Simulation summary

WC gives Y2AlGaO6 [P21/c] (remark: doubtful: it includes the strain energy of another functional's geometry) an excess enthalpy over a mechanical mixture of Pnma YGaO3 and Pnma YAlO3 of 3.702 meV per atom.